Calculated properties

[HSE06 on r²SCAN geometries] amorphous 1:1:4 indium-gallium-zinc oxide, Zn atom (neighbours O at 1.90, 1.95, 2.02 and 2.41 Å; nearest metal Zn at 2.74 Å; 3.15 Å from the defect) at an O vacancy with one H 2.2 Å away (charge 0; as H on metal; the missing O was bonded to 4 Zn; the metals nearest to the vacant site are Zn at 1.5 Å, Zn at 2.3 Å, Zn at 2.9 Å, Zn at 3.1 Å and Zn at 3.2 Å) (remark: not checked against measurements; a learned potential made the glass; it may ionize in a larger cell; the isotropic part lacks core polarization; this form is never the stable one in HSE06): a_iso(⁶⁷Zn) = 37.8 MHz, zinc-67 principal hyperfine parameter A of smallest magnitude = 33.7 MHz, ⁶⁷Zn hyperfine tensor eigenvalue of second-largest magnitude = 37.8 MHz, ⁶⁷Zn hyperfine coupling A_zz (largest-magnitude principal value) = 42.0 MHz
[DFT (r2SCAN)] amorphous Ga-Zn-O with Ga:Zn = 1:5, Zn atom (neighbours O at 1.88, 1.99 and 2.01 Å; nearest metal Ga at 2.70 Å; 1.94 Å from the defect) at an O vacancy with one H 3.4 Å away (charge 0; as H on metal; the missing O was bonded to 1 Ga and 3 Zn; the metals nearest to the vacant site are Ga at 1.6 Å, Zn at 1.9 Å, Zn at 2.4 Å, Zn at 2.5 Å and Zn at 3.3 Å) (remark: not checked against measurements; a learned potential made the glass; the structure isn't a minimum in HSE06; the isotropic part lacks core polarization; this form is never the stable one in HSE06): a_iso(⁶⁷Zn) = 130 MHz, zinc-67 principal hyperfine parameter A of smallest magnitude = 118 MHz, ⁶⁷Zn hyperfine tensor eigenvalue of second-largest magnitude = 122 MHz, ⁶⁷Zn hyperfine coupling A_zz (largest-magnitude principal value) = 150 MHz
[LAK on r²SCAN geometries] amorphous InGaZnO4 quenched at 270 K/ps, Zn atom (neighbours O at 1.94, 2.07 and 2.08 Å; nearest metal In at 2.82 Å; 1.66 Å from the defect) with the most spin in its sphere at an O vacancy with one H 3.0 Å away (charge 0; as H on metal; the missing O was bonded to 1 In, 1 Ga and 1 Zn; the metals nearest to the vacant site are Zn at 1.7 Å, In at 2.1 Å, Ga at 2.5 Å, Zn at 3.2 Å and Zn at 3.5 Å) (remark: not checked against measurements; a learned potential made the glass; the isotropic part lacks core polarization; this form is never the stable one in HSE06): a_iso(⁶⁷Zn) = 406 MHz, zinc-67 principal hyperfine parameter A of smallest magnitude = 395 MHz, ⁶⁷Zn hyperfine tensor eigenvalue of second-largest magnitude = 396 MHz, ⁶⁷Zn hyperfine coupling A_zz (largest-magnitude principal value) = 428 MHz